First-principles data

## Sr2AgSn (P21/m)
r²SCAN results
⟨d⟩ from the Sn site to its 2 NNs: 2.915 Å